Computed values

formula, symmetry, case, method, remark, result
H-covered Ge(001)-2×1, -, "reaction PH3(g) + H* → PH2* + H2(g) (exchange with a surface group; the two bonds swap partners) at a surface Ge atom, 2.56 nm² cell", rev-vdW-DF2//r2SCAN+rVV10, not checked against measurements, "E_ads before reaction (negative = bound) -0.20 eV; reaction energy ΔE, separated reactants → separated products -0.36 eV; E_rxn with the gaseous product still adsorbed, relative to the separated reactants -0.39 eV; desorption energy of the gaseous product 0.03 eV"
dinickel silicide, No. 62, Si monovacancy, RPBE, the same calculation in r2SCAN missed its lab check on diffusion in compounds, effective defect formation energy in the stoichiometric compound at 300 °C 0.85 eV
zircon-type hafnium(IV) silicate, -, "Ti substitutional on Hf, charge 0, atom: O with 1 Si at 1.63 Å, 1 Ti at 2.04 Å and 1 Hf at 2.29 Å, 2.0 Å from the defect", r2SCAN, -, net Bader charge on O in the ground state -1.44 e; change in O Bader charge relative to the perfect crystal 0.04 e
"clean Si(001)-(2×1) surface, εxx = εyy = +1.5%", -, "reaction GeH4(g) → GeH3* + H* (dissociative adsorption) at the two atoms of one dimer (bare Si and bare Si), in-plane supercell area 2.44 nm²", r2SCAN+rVV10, not checked against measurements, E_ads before reaction (negative = bound) -0.48 eV; ΔE_rxn from the separated reactants to the product -2.40 eV
amorphous TiO2 with 4.1 OH per 100 Å² of surface, -, "reaction BuPO3H2* → BuPO3H2 at a full inhibitor layer of butylphosphonic acid (bound by BuPO3H2 + OH* → PC4H10O3* + H2O; 3.4 per nm²), in-plane cell area 1.46 nm²", transition-state theory on r2SCAN+rVV10, this method missed its lab check on layers' densities and losses; one patch of a glass that a learned potential made; with estimated vibrations, "Ea,des of the gaseous product at 250 °C (Arrhenius) 1.39 eV; log10 of the prefactor of desorption of the gaseous product in s⁻¹ at 250 °C 19.7; log10 of the desorption rate constant of the gaseous product in s⁻¹ at 250 °C 6.3"
"AlCl3 on the Al-precovered (12.8 atoms nm⁻²), Al/Ni-terminated NiAl(110) surface", -, slab cell with a surface area of 0.94 nm², rev-vdW-DF2, this method missed its lab check on clean surfaces, "adsorption energy E_ads (negative = bound) -1.65 eV; E_ads − E_ads(clean surface), positive if weaker 0.04 eV"
"Ne–Ne pair (neutral atoms, isolated)", -, "lowest electronic state found, classical scattering, repulsive part of the potential, vs. center-of-mass energy", scalar-relativistic Hartree-Fock, the same calculation in r2SCAN missed its lab check on noble gases' repulsion below 80 eV, diffusion cross-section Q⁽¹⁾ at E = 100 eV 2.05 Å²; diffusion cross-section Q⁽¹⁾ at E = 300 eV 0.954 Å²; diffusion cross-section Q⁽¹⁾ at E = 1000 eV 0.412 Å²; diffusion cross-section Q⁽¹⁾ at E = 3000 eV 0.158 Å²
rock-salt MgO with 2 Be for Mg in 16 formula units, -, "one quasi-random cell, (111) film clamped to the lattice of VN, space group P1, pseudocubic axes a ≤ b ≤ c, single domain at 0 K and fixed strain", LDA, "the same calculation in r2SCAN+rVV10 missed its lab check; r2SCAN+rVV10 misses the rise in permittivity seen in real (Be,Mg)O films", static relative permittivity εr (lowest principal value) 9.02; intermediate principal component of the diagonalized static dielectric tensor 10.3; maximum principal static relative permittivity 10.7
SiHI3* → SiI3* + H* on the Si-terminated tetragonal MoSi2(112) surface, -, -, r2SCAN+rVV10//rev-vdW-DF2, not checked against measurements; a pose with a barely broken bond is lower, "surface reaction energy ΔE, each adsorbate in its own cell -1.46 eV"
iridium, No. 225, "under uniaxial compression along [111], all other stress components relaxed", r2SCAN, past the first instability in r2SCAN, E_strain at 10% compressive strain 366.2 meV per atom; E_strain at 12% compressive strain 538.2 meV per atom; E_strain at 14% compressive strain 737.6 meV per atom; E_strain at 14.5% compressive strain 792.5 meV per atom; E_strain at 16% compressive strain 951.4 meV per atom; E_strain at 18% compressive strain 1130.5 meV per atom
P3Ru, No. 2, -, r2SCAN+rVV10//rev-vdW-DF2, not checked against measurements, enthalpy of formation at 298 K from solid Ru and black phosphorus (harmonic approximation) -0.611 eV per atom
glassy In2O3, -, "O atom (neighbours In at 2.07 Å (which has 5 O), In at 2.17 Å (6 O), In at 2.24 Å (6 O); 2.66 Å from the defect) at an O vacancy (charge +2; the missing O was bonded to 4 In; nearest metals In at 2.1 Å, In at 2.2 Å, In at 2.3 Å, In at 2.7 Å and In at 3.5 Å)", LAK on r2SCAN geometries, such values missed their lab check; a learned potential made the glass; the structure isn't a minimum in HSE06; includes a lasting rearrangement of the glass, oxygen-17 quadrupolar coupling C_Q 4.11 MHz; η (EFG) 0.71
"hydrogen-covered Si(001)-(2×1) surface, apart from the reaction site, with one antimony atom in the nearest equivalent top-layer site that has no bond to the reaction site", -, "reaction SiH2Cl2(g) → SiH2Cl* + Cl* (dissociative adsorption) at the two atoms of one dimer (bare Si and bare Si), no H on Sb, 2.36 nm² surface cell", r2SCAN+rVV10, -, "d_Si-Si (new bond, final state) 2.33 Å; Cl-Si internuclear distance across the new bond in the optimized product structure 2.09 Å"
PtSi, Pnma, interstitial B, RPBE + defect scattering theory, "not checked against measurements; the crystal distorts easily, so it may depend on the cell; a host atom left its site as it relaxed; another form has nearly the same energy", "Δρ0,avg/c in the dilute limit 39.2 μΩ cm per at.%"
β-carborundum, -, "H interstitial, 3C polytype, charge +1, Cs symmetry, local vibrational mode: the 2nd highest of 2, a bend or wag of H across its bond to C", r2SCAN, -, harmonic frequency shift on substituting ³⁰Si for ²⁸Si at a neighboring site 1.78 Å from the defect H atom -3.3 1/cm
BaGe2Li, No. 62, "r2SCAN-relaxed structure, b < a < c", PBEsol + Boltzmann transport with a constant mean free path, the same calculation in r2SCAN missed its lab check; the mean Hall coefficient's sign depends on the scattering that is assumed; so anisotropic that a polycrystal's value can lie far from the mean, "normal Hall coefficient at 295 K (low field along a, negative for n-type conduction) -5.32 ×10⁻¹⁰ m³/C; low-field Hall coefficient R0 for H ∥ b at T = 295 K -16.3 ×10⁻¹⁰ m³/C; ordinary Hall coefficient R0 in the low-field limit (T = 295 K, H ∥ c, negative for electrons) -0.658 ×10⁻¹⁰ m³/C; orientation-averaged normal Hall coefficient at 295 K (low field, negative for n-type conduction) -7.43 ×10⁻¹⁰ m³/C"
Aurivillius-phase strontium bismuth tantalum oxide, No. 36, "K substitutional on Bi, best-case growth conditions for incorporation, μ_K = -2.49 eV and μ_Bi = -1.56 eV with the elemental standard states as zero", r2SCAN with HSE06 band edges, not checked against measurements, charge-state +3 formation energy (EF at the VB maximum) -0.39 eV; charge-state +2 formation energy (EF at the VB maximum) 0.31 eV; charge-state +1 formation energy (EF at the VB maximum) 1.44 eV; charge-state -2 formation energy (EF at the VB maximum) 4.82 eV; defect formation energy at mid-gap 1.05 eV
glassy InGaZnO4, -, "O atom (bonded to 3 In and 1 Ga; 3.59 Å from the defect) at interstitial H (charge -1; as a hydroxyl; nearest metals Ga at 2.7 Å, In at 2.8 Å, In at 2.8 Å, Zn at 2.9 Å and In at 2.9 Å)", LAK on r2SCAN geometries, "such values missed their lab check; a learned potential made the glass; it may ionize in a larger cell; metals trap two of the electrons, and in HSE06 such forms are almost never as stable as charge +1", oxygen-17 quadrupolar coupling C_Q -2.08 MHz
dissociative ionization of gaseous C2H5I into C2H5 + I⁺ + 2 e⁻ by electron impact, -, parent molecule: iodoethane, r2SCAN-D4//ωB97X-D3(BJ), -, "Eth (thermochemical, 0 K) 12.56 eV"
amorphous In-Ga-Zn oxide (In:Ga:Zn = 2:1:2), -, "In atom (bonded to 6 O; 3.56 Å from the defect) at an O vacancy holding one H (charge +1; as H on metal; the missing O was bonded to 1 In, 1 Ga and 2 Zn; nearest metals Zn at 2.0 Å, Zn at 2.0 Å, Ga at 2.2 Å, In at 2.9 Å and Zn at 3.1 Å)", r2SCAN, "not checked against measurements; a learned potential made the glass; includes a lasting rearrangement of the glass; without the cell's charged background, about 0.2 eV higher per unit of positive charge; with the core hole its sign may differ", "initial-state In 1s binding energy relative to the average for indium in the defect-free film 0.26 eV; initial-state contribution to the In 1s binding energy shift, referenced to the same atom with no defect present 0.29 eV"
clean (111) surface of aluminum, -, "C atom (bonded to 3 H and C; one of 2 alike) of intact adsorbed ZnEt2, surface concentration Γ = 0.91 nm⁻²", r2SCAN on r2SCAN+rVV10 geometries, "at best metastable, as a reacted form is lower", "C Bader charge (ground state) 0.01 e; final-state Bader charge of C, including the core-hole charge -1.08 e; number of electrons gained by the adsorbate on core-hole formation from Bader analysis, which overestimates the charge transfer 0.52"
"SrTiO3 (perovskite, 8 f.u.) with 1 Ga-for-Ti and 1 Ta-for-Ti substitutions", -, "lowest arrangement found, stress-free, space group R3, pseudocubic axes a ≤ b ≤ c", PBEsol, not checked against measurements, "a-axis length 3.904 Å; unit-cell dimension b 3.904 Å; cell parameter along the c axis 3.904 Å; volume per formula unit 59.49 Å^3; average M–X–M angle between connected octahedra 169.0 °; maximum absolute deviation of the lattice angles α, β, γ from 90° 0.1 °"
bare Cu(111), -, "reaction WCl5 → WCl4* + Cl*, 0.88 nm² cell", rev-vdW-DF2//r2SCAN+rVV10, r2SCAN+rVV10 missed its lab check on barriers, energy barrier with respect to the adsorbed state 0.25 eV; ΔE‡ relative to the separated reactants -1.67 eV
Ni ad-cluster of 4 atoms on Mo(110), -, "most stable structure located, not reacted with the substrate", r2SCAN+rVV10, this method missed its lab check, "average adatom–adatom binding energy per atom of the cluster, isolated-adatom reference (positive = attractive) 0.25 eV; dissociation energy for loss of one atom as an isolated adatom 0.35 eV; E_form per atom (vs. bulk metal) 0.12 eV; energy released per atom on forming the adsorbed cluster from free gas-phase atoms (positive if exothermic) 4.73 eV; fragmentation energy, N → 2 + 2 atoms, both fragments adsorbed 0.42 eV"